Simulation summary

α-quartz silicon dioxide [P3_221], S–Cu defect pair (S_O–Cu_i) | DFT-r2SCAN | binding energy ((S_O–Cu_i)^• formed from S_O^× + Cu_i^•, energy cost of separating the pair) 0.50 eV